Computed values

## ordered Sn0.25Si0.75 (P-3m1)
MACE-MPA-0 (machine-learned potential) results
volume: 23.9 Å³/atom

## VTaC (P3m1)
LDA results
density of states within about 0.4 eV of the Fermi level: 0.533 states/eV per atom

## Co (cobalt), film, in (111) orientation,, film thickness ~10 Å
r2SCAN results
remark: doubtful
calculated band gap: 0.00 eV

## ordered Sb2Se1.5S1.5, 2D sheet
r2SCAN results
remark: doubtful: it includes the strain energy of another functional's geometry
energy of mixing from Sb2S3 and Sb2Se3 as such sheets: 7.127 meV/atom

## Cs2FI (P4/mbm)
vdW-DF-C09 results
hole mass (harmonic mean over directions): 0.714 m_e

## ordered MoS0.5Se1.5 (Pmn2_1), substitutional Cl impurity at the Se site (Cl_{Se}) (site 1 of 3), 1-in-12 replacement
PET-OMat-S+D3(BJ) (machine-learned potential) results
substitution energy: 0.02 eV

## CaBe2Ge2 (P4/nmm), neutral Ca interstitial, 30-atom cell
PBE results
density of states within about 0.4 eV of the Fermi level: 0.164 states/eV per atom

## BiNi4As3P4 (P1)
PBEsol results
volume: 15.1 Å³/atom

## tetragonal lead titanate (P4mm), substitutional Al impurity at the Pb site (Al_{Pb}), dopant: Al, 25%
PBE+U results
calculated widest gap near the Fermi level: 2.499 eV
calculated gap between filled and empty levels: 0.000 eV

## cubic aluminum nitride (F-43m)
PBE results
Poisson's ratio (Hill average): 0.242
longitudinal speed of sound in a polycrystal: 10.55 km/s
transverse speed of sound in a polycrystal: 6.153 km/s
elastic Debye temperature: 923.4 K
expt.: AlN (P63mc): Poisson's ratio 0.234 (ceramic, sample density 3.254 g/cm3), transverse speed of sound 6.27 km/s (ceramic, density 3.23 g/cm3); AlN (wurtzite, P63mc): longitudinal speed of sound 10127 m/s, Debye temperature 1150 K

## (10-10)-oriented 4H-silicon carbide surface (P6_3mc), 10.7 Å film with H-terminated surfaces
HSE06@PBE results
electron affinity: 2.03 eV

## alpha′-Ag3In (Pm-3m), (111) surface, 4.9 Å film
r2SCAN+SOC results
work function: 4.23 eV